Calculations on interstitial H in a non-crystalline In-Si-Zn mixed oxide (In:Si:Zn = 3:1:2 by moles of metal) (mean over O sites whose first shell is 2 In + 1 Si) with r²SCAN (remark: a learned potential made the glass; not checked against measurements) yield an energy relative to the average O site (charge +1) of 0.34 eV.